At the r2SCAN+rVV10 level, monoclinic (P21/c) Hf0.5Zr0.5O2 with Y on 6.25% of the cation sites and Ta on 6.25% of the cation sites (clamped to the polar phase's (001) plane at 0% biaxial strain, in its own lowest orientation, one quasi-random Hf14Zr14Y2Ta2O64 cell) shows an effective coordination number of Ta of 6.6, a mean bond length of Ta of 2.045 Å, an effective coordination number of O of 3.4 and a mean bond length of O of 2.131 Å. At the r2SCAN+rVV10 level, Hf0.5Zr0.5O2 in the orthorhombic Pbcn structure with 12.5% Y and 12.5% Ta substitution on the cation sublattice (cell and ions relaxed to zero stress, single Hf12Zr12Y4Ta4O64 SQS cell) shows an effective coordination number of Ta of 5.6, a mean bond length of Ta of 1.981 Å, an effective coordination number of O of 2.8 and a mean bond length of O of 2.080 Å. According to r2SCAN+rVV10, antipolar orthorhombic (Pbca) Hf0.5Zr0.5O2 with Ga on 12.5% of the cation sites and Ta on 12.5% of the cation sites (stress-free, one quasi-random Hf12Zr12Ga4Ta4O64 cell) has an effective coordination number of Ta of 6.7, a mean bond length of Ta of 2.045 Å, an effective coordination number of O of 3.4 and a mean bond length of O of 2.109 Å. According to r2SCAN+rVV10, monoclinic (P21/c) Hf0.5Zr0.5O2 with Ga on 3.12% of the cation sites and Ta on 3.12% of the cation sites (stress-free, one quasi-random Hf15Zr15GaTaO64 cell) has an effective coordination number of Ta of 6.5, a mean bond length of Ta of 2.040 Å, an effective coordination number of O of 3.4 and a mean bond length of O of 2.126 Å. At the r2SCAN+rVV10 level, Sc/Ta co-doped tetragonal Hf0.5Zr0.5O2 (P42/nmc) with 12.5% Sc and 12.5% Ta on the cation sites (cell and ions relaxed to zero stress, single Hf12Zr12Sc4Ta4O64 SQS cell) shows an effective coordination number of Ta of 5.5, a mean bond length of Ta of 1.986 Å, an effective coordination number of O of 3.2 and a mean bond length of O of 2.115 Å. At the r2SCAN+rVV10 level, a rutile TiO2 supercell (16 formula units) with 1 Ba and 2 Ta substituting for Ti atoms (stress-free P1 structure, lowest-energy arrangement identified) (remark: not checked against measurements; the rutile cell is partly reconstructed; the rutile cell can't hold a distortion that may lower it) shows an effective coordination number of Ta of 5.8, a largest displacement of Ta from its ideal site of 0.16 Å, a mean bond length of Ba of 2.438 Å, a shortest bond of Ba of 2.372 Å, an effective coordination number of Ba of 6.2 and a largest displacement of Ba from its ideal site of 0.31 Å. According to r2SCAN+rVV10, polar orthorhombic (Pca21) Hf0.5Zr0.5O2 with La on 12.5% of the cation sites and Ta on 12.5% of the cation sites (stress-free, one quasi-random Hf12Zr12La4Ta4O64 cell) (remark: the polar phase is strongly distorted) has an effective coordination number of Ta of 5.5, a mean bond length of Ta of 1.979 Å, an effective coordination number of O of 3.0 and a mean bond length of O of 2.119 Å. According to r2SCAN+rVV10, NaTaO3 (perovskite) ((001) film at -3% biaxial strain, space group Pna21) (remark: not checked against measurements) has an effective coordination number of Ta of 5.9, a largest displacement of Ta from its ideal site of 0.07 Å and a largest displacement of O from its ideal site of 0.55 Å.